YPdP (P63/mmc), +3% biaxial strain in the (0001) plane, other dimensions held by PBEsol → lowest optical phonon frequency at Γ (imaginary shown as negative) 35.20 cm⁻¹
Mo₅Nb (Cmmm, #65) by r2SCAN → lowest optical phonon frequency at Γ (imaginary shown as negative) 163.0 cm⁻¹
Al₃Pt₂ (I4/mmm, #139) by PET-OMat-S (machine-learned potential) → lowest optical phonon frequency at Γ (imaginary shown as negative) 71.97 cm⁻¹
NiIr₂La₂ (Immm, #71), (001)-plane biaxial strain: +3% by PET-OMat-S (machine-learned potential) → lowest optical phonon frequency at Γ (imaginary shown as negative) 63.73 cm⁻¹
D022 Al₃Nb, uniaxial strain ε = -1.5% along [100] by HSE06 → lowest optical phonon frequency at Γ (imaginary shown as negative) 179.2 cm⁻¹
Mg3RhGa2 (Immm), +2% uniaxial strain along [100], other dimensions held by MACE-MPA-0 (machine-learned potential) (remark: doubtful: it relaxed to a cell whose proportions differ from the given one's by over 8%) → lowest optical phonon frequency at Γ (imaginary shown as negative) 70.20 cm⁻¹
HfMgF₆ (Fm3̄m, #225) by PBEsol → lowest optical phonon frequency at Γ (imaginary shown as negative) 24.84 cm⁻¹, mean electronic dielectric constant ε∞ 2.007, static refractive index n(0) averaged over directions 1.417, linear birefringence (e-ray index minus o-ray index) 0.000
SnHgCuAgS₄ (I4̄, #82) by PBEsol → lowest optical phonon frequency at Γ (imaginary shown as negative) 33.86 cm⁻¹
Pd3InC (Pm-3m) by r2SCAN → lowest optical phonon frequency at Γ (imaginary shown as negative) 59.48 cm⁻¹
ThNa₂As₂ (P3̄m1, #164), (112̄0)-plane biaxial strain: +2.4% by PBEsol → lowest optical phonon frequency at Γ (imaginary shown as negative) 97.85 cm⁻¹
ZnCd₃O₄ (P4̄3m, #215), (110)-plane biaxial strain: +1% by LDA → lowest optical phonon frequency at Γ (imaginary shown as negative) 73.73 cm⁻¹
ZnPbBi2 (I-42d) by HSE06 → lowest optical phonon frequency at Γ (imaginary shown as negative) 24.67 cm⁻¹
IrCdNaH₆ (F4̄3m, #216) by HISS+SOC → lowest optical phonon frequency at Γ (imaginary shown as negative) 67.92 cm⁻¹
AuYSi (P6̄m2, #187) by SevenNet-l3i5 (machine-learned potential) → lowest optical phonon frequency at Γ (imaginary shown as negative) 94.63 cm⁻¹
CdO (Fm3̄m, #225), (110)-plane biaxial strain: -1.5% by rev-vdW-DF2 → lowest optical phonon frequency at Γ (imaginary shown as negative) 250.3 cm⁻¹
BaAg2Sn3 (P6/mmm) by PET-OMat-S (machine-learned potential) → lowest optical phonon frequency at Γ (imaginary shown as negative) 30.28 cm⁻¹